When the reaction Hf(OtBu)4 → Hf(OtBu)3* + OtBu* (Hf(OtBu)4 = tetrakis(tert-butoxo)hafnium) at a full inhibitor layer of (dimethylamino)trimethylsilane (bound by SiMe3(NMe2) → SiC5H14N* + ½ H2; 1.9 per nm²) on Ru (0001), bare (1.57 nm² supercell, gas pressure 10 Pa) is calculated with transition-state theory on r2SCAN+rVV10 (remark: not checked against measurements; from a constrained structure, not a true saddle; the final products' energy is unknown; the inhibitors move aside, over an unknown barrier; with estimated vibrations), the log10 of the net turnover frequency in s⁻¹ at 150 °C, neglecting competing reactions is -34.3, the log10 of the net turnover frequency in s⁻¹ at 250 °C, neglecting competing reactions is -28.7 and the log10 of the net turnover frequency in s⁻¹ at 350 °C, neglecting competing reactions is -24.9.
When the reaction H(surface) + HI(g) → I(surface) + H2(g) on Si(100)-(2×1), with one H on each dimer atom, after replacing 0.8 H per nm² by I (1.18 nm² cell) is calculated with HSE06//r2SCAN+rVV10 (remark: r2SCAN+rVV10 missed its lab check on metals), the integral reaction energy at this coverage, averaged from zero coverage is -0.73 eV.
When one extra H2O molecule (intact or dissociated into two OH groups) in low-density a-InGaZnO₄ (5.24 g/cm³) (at a site beside a void where it rests at charge 0 as two hydroxyls, with O bonded to Zn at 2.04 Å, In at 2.21 Å, Zn at 2.27 Å, and O bonded to Zn at 1.98 Å, In at 2.15 Å) is calculated with r2SCAN (remark: a learned potential made the glass; not checked against measurements, and a related check on crystals missed; one site in one model), the energy change on splitting the molecule into two hydroxyl groups is -0.37 eV.
When a free-standing 0.44 nm thick (11-20) film of WC (space group P-6m2) (3 atomic layers) is calculated with PBEsol + non-self-consistent spin-orbit coupling on rescaled r2SCAN geometries (remark: functionals differ widely on its moments), the g(E_F), electronic density of states per atom at the Fermi level is 0.707 states/(eV atom).
We ran transition-state theory on rev-vdW-DF2//r2SCAN+rVV10 on the reaction Ta(NMe2)5 → Ta(NMe2)4* + NMe2* (Ta(NMe2)5 = pentakis(dimethylamido)tantalum) on amorphous Al₂O₃ with 7.2×10¹⁴ OH/cm² (1.11 nm² supercell, gas pressure 10 Pa) (remark: this method missed its lab check on sticking probabilities; a higher saddle may lie on the way; a lower path may exist; crowded by its periodic images; includes a rearrangement of the surface; one patch of a glass that a learned potential made; other bonds change too; the slab has a lower form; with estimated vibrations) and found that its log10 of the net turnover frequency in s⁻¹ at 150 °C, neglecting competing reactions is -20.7, its log10 of the net turnover frequency in s⁻¹ at 250 °C, neglecting competing reactions is -17.4, its log10 of the net turnover frequency in s⁻¹ at 350 °C, neglecting competing reactions is -15.1 and its log10 of the net turnover frequency in s⁻¹ at 450 °C, neglecting competing reactions is -13.4.
When Hf₀.₅Zr₀.₅O₂ in the antipolar orthorhombic phase, space group Pbca (No. 61) (film constrained in plane to the (001) net of the polar phase, biaxially strained by +3%, own lowest-energy orientation, alloy modeled by one Hf₁₆Zr₁₆O₆₄ SQS) is calculated with r2SCAN+rVV10, the cell volume normalized per cation site is 34.32 Å3 and the average biaxial film stress σ_f (compressive negative) is 11.4 GPa.
We ran CCSD(T)//ωB97X-D3(BJ) on the electron-induced ion-pair dissociation of gaseous RhH(CO)₃ into CO⁺ and RhH(CO)₂⁻ (remark: not checked against measurements) and found that its thermochemical reaction threshold ΔE(0 K) is 14.19 eV.
When wurtzite GaN with Mg on 8.33% of the cation sites and Si on 8.33% of the cation sites ((0001) film at -2% biaxial strain, one quasi-random Ga40Mg4Si4N48 cell) is calculated with r2SCAN (remark: not checked against measurements), the a-axis lattice parameter is 3.113 angstrom and the c-axis lattice parameter is 5.221 angstrom.
We ran transition-state theory on r2SCAN+rVV10 on the reaction Ru(cymene)(chd) → Ru(cymene)* + chd (Ru(cymene)(chd) = (1,3-cyclohexadiene)(p-cymene)ruthenium) on β-phase Si₃N₄(0001) covered by 6.0 OH and 6.0 NH per nm² (1.50 nm² supercell, gas pressure 10 Pa) (remark: this method missed its lab check on sticking probabilities; a lower path may exist; from a constrained structure, not a true saddle; the slab has a lower form; with estimated vibrations) and found that its log10 of the net turnover frequency in s⁻¹ at 150 °C, neglecting competing reactions is -32.8, its log10 of the net turnover frequency in s⁻¹ at 250 °C, neglecting competing reactions is -26.9, its log10 of the net turnover frequency in s⁻¹ at 350 °C, neglecting competing reactions is -22.8 and its log10 of the net turnover frequency in s⁻¹ at 450 °C, neglecting competing reactions is -19.9.
We ran harmonic transition-state theory on rev-vdW-DF2 on the reaction Ni(iPr-dad)2* → Ni(CH3CH(CH2)NCHCHNCH(CH3)CH3)(iPr-dad)* + H* on Ni-terminated δ-Ni2Si(100) (axes b < a < c) (iPr-dad: 1,4-diisopropyl-1,4-diazabutadiene) (remark: this method missed its lab check on barriers; the barrier may be too low, as DFT didn't follow the whole path) and found that its 200 °C forward rate constant, log10(k/s⁻¹) is 3.3, its 300 °C forward rate constant, log10(k/s⁻¹) is 4.9, its 400 °C forward rate constant, log10(k/s⁻¹) is 6.1, its 300 °C reverse rate constant per site at unit coverages, log10(k/s⁻¹) is -3.0 and its common logarithm of the reaction probability per molecule striking the surface from the gas at 300 °C is 0.0.
We ran PBEsol on r2SCAN+rVV10 geometries on a rutile TiO₂ supercell (8 formula units) containing 1 oxygen vacancy and 2 Y substituting for Ti (most stable candidate in the search, (101) layer of P1 symmetry locked in plane to the SnO₂ lattice, rutile prototype axes) (remark: not checked against measurements) and found that its mean Born effective charge Z*_aa of Ti is 5.16 e, its average Born dynamical charge of Ti along b is 5.14 e, its mean cc component of the Born effective charge tensor of Ti is 5.91 e, its mean Born effective charge Z*_aa of Y is 4.05 e, its average Born dynamical charge of Y along b is 4.04 e and its mean cc component of the Born effective charge tensor of Y is 4.74 e.
We ran r2SCAN+rVV10 on the reaction Si-H + HF → Si-F + H2 of one molecule with one Si-H bond in a-SiCN:H (39 at.% H, Si₃₆N₂₂C₂₈H₅₄) (at one 1.49 Å bond picked for a low transition state, with the attacked Si bonded to 1 H, 2 N and 1 C, and the leaving H to 1 Si, at the transition state) (remark: the glass is a bond-switching model; other bonds change too; the highest of 2 saddles) and found that its separation between the Si under attack and the departing H is 2.64 angstrom, its d(Si–F) between the attacked atom and the F from the molecule is 2.40 angstrom, its separation of the migrating hydrogen from the molecule-derived fluorine is 2.10 angstrom and its leaving-H to transferred-H distance is 0.75 angstrom.
We ran PBEsol on wurtzite Al₀.₆₇Sc₀.₃₃N with 2.08% of the anions replaced by As (cell and ions relaxed to zero stress, one Al₃₂Sc₁₆N₄₇As SQS cell, single ferroelectric domain) (remark: not checked against measurements) and found that its elastic stiffness C11 is 288 GPa, its elastic stiffness C12 is 147 GPa, its elastic stiffness C13 is 126 GPa, its elastic stiffness C33 is 194 GPa and its elastic stiffness C44 is 92 GPa.
We ran r2SCAN+rVV10 on the reaction Hf* + 4 Cl* + HNMe2(g) → Hf vacancy + HfCl3(NMe2)(g) + HCl(g) at a top Hf atom (originally bonded to 4 O and 3 Cl) on chlorinated m-HfO₂(-111), Cl areal density 9.2 × 10¹⁴ cm⁻² (lateral cell area of 1.31 nm²) (remark: this method missed its lab check on which materials etch; includes the strain of a crowded layer; may include a rearrangement of the surface) and found that its overall reaction energy per atom removed is 2.26 eV.
We ran transition-state theory on rev-vdW-DF2//r2SCAN+rVV10 on the reaction SiMe(NMe2)3 → C7H20N3Si* + H* (by C-H scission; SiMe(NMe2)3 = tris(dimethylamino)(methyl)silane) on Mo (110), bare (1.12 nm² supercell, gas pressure 10 Pa) (remark: this method missed its lab check on sticking probabilities; with estimated vibrations) and found that its log10 of the forward rate constant from the adsorbed state (s⁻¹) at 250 °C is 10.0.
We ran LAK + Landauer transport on the (22-45) twin interface in WC-type MoP (remark: the same calculation in r2SCAN missed its lab check on pure metals' clean boundaries) and found that its area-normalized resistance is 2.00 fΩ m², its mean electron reflection probability is 58.2 % and its ballistic Landauer conductance per unit area is 0.2907 ×10¹⁵ S/m².
When wurtzite-type AlN with calcium substituted on 16.7% and silicon on 16.7% of the cation sites ((0001) film, -1% biaxial strain, one Al₃₂Ca₈Si₈N₄₈ SQS) is calculated with LDA (remark: the same calculation in HSE06 missed its lab check), the theoretical E_gap (counting any defect levels) is 2.64 eV.
When a titanium interstitial defect (Tiᵢ) in ZrN (space group #225) is calculated with optB86b-vdW on r2SCAN geometries (remark: not checked against measurements), the Ti defect formation energy (reference: elemental bulk Ti) is 8.03 eV.
When the gas-phase reaction RhI2 → RhI + I is calculated with PBE0-D3(BJ) (remark: not checked against measurements; a ground state's spin is unsure; spin-orbit coupling is treated only roughly), the bond dissociation enthalpy, ΔH_298 is 198.4 kJ/mol and the ΔS_rxn at 298 K and 1 bar is 120 J/(mol K).
When the thermal Ir ALD process (precursor: Ir(C2H4)2(C5H5), reactant: HCOOH, substrate: Ir(111)) (doses: 10 Pa for 2 s then 100 Pa for 10 s, with 5 s purges) is calculated with a mean-field microkinetic model on RPBE//rev-vdW-DF2 (worse than guessing on published processes) (remark: this model missed its lab check; the model has no sink for the precursor's carbon, so any that stays limits growth; no growth of Ir; that may be false, as this functional puts deposition too far uphill), the net per-cycle Ir growth at 100 °C is 0.00 atoms/nm², the net per-cycle Ir growth at 200 °C is 0.00 atoms/nm², the net per-cycle Ir growth at 300 °C is 0.00 atoms/nm² and the net per-cycle Ir growth at 400 °C is 0.00 atoms/nm².
When the ionization of [HfF(OH)₃(H₂O)₃] in water to its conjugate base [HfF(OH)₄(H₂O)₂]⁻ and H⁺ is calculated with ωB97M-V/SMD//B3LYP-D4 with 12 explicit outer waters (remark: this method missed its lab check; the method's mean absolute error on like measurements is 1.6 log units), the −log K_a at 25 °C is 9.0 and the ΔG°_rxn(25 °C) is 51.1 kJ/mol.
When wurtzite AlN with Y on 33.3% of the cation sites (stress-free, one quasi-random Al32Y16N48 cell) is calculated with r2SCAN+rVV10, the mean q_B(Al) is 2.48 e, the mean q_B(Y) is 1.96 e and the mean q_B(N) is -2.31 e.
We ran CCSD(T)//ωB97X-D3(BJ) on the gas-phase reaction e + Rh(SiH₃)(CO) → SiH₃⁺ + Rh(CO) + 2e (remark: not checked against measurements; some of this molecule's thresholds have a large triples correction) and found that its thermochemical reaction threshold ΔE(0 K) is 11.08 eV.
When the polar Pca2₁ phase of Hf₀.₅Zr₀.₅O₂ with 3.12 cat.% Ca and compensating vacancies on 1.56% of O sites (film orientation (001), biaxial strain -1%, one Zr₁₆Hf₁₅CaO₆₃ SQS, switching path: uniform, polar ↔ spacer layer swap) is calculated with HSE06 on r2SCAN+rVV10 geometries (remark: not checked against measurements), the polarization reversal barrier is 54.4 meV per formula unit.